Within transition-state theory on optB88-vdW//r²SCAN+rVV10, the reaction O-H* + AlMe2(OiPr) → O-AlMe2* + iPrOH (AlMe2(OiPr) = isopropoxodimethylaluminium) at a full inhibitor layer of (dimethylamino)trimethylsilane (bound by SiMe3(NMe2) + H* → SiC3H9* + C2H7N; 2.7 per nm²) on amorphous Al2O3 with 7.2 OH per nm² (1.11 nm² cell, gas at 10 Pa) (remark: not checked against measurements; one patch of a glass that a learned potential made; the slab has a lower form; with estimated vibrations) is found to have a −kB d ln k_des/d(1/T) of the gaseous product at 250 °C of 0.86 eV and a log10(k_des/s⁻¹) of the gaseous product at 250 °C of 9.8.

Within r²SCAN ΔSCF, an interstitial Na atom adjacent to a substitutional S impurity at the O site in alpha-quartz silicon dioxide (charge -1, atom: Si with 3 O at 1.63 to 1.69 Å and 1 Si at 2.44 Å, part of the defect) (remark: such values missed their lab check; the frozen core may make Si's shifts 10 to 20% too large) is found to have a Si 2p core-level shift (CLS) referenced to the ideal bulk crystal of -2.32 eV, an initial-state contribution to the Si 2p core-level shift relative to the perfect crystal of -1.74 eV and a final-state term of the Si 2p CLS (referenced to the defect-free bulk) of -0.58 eV.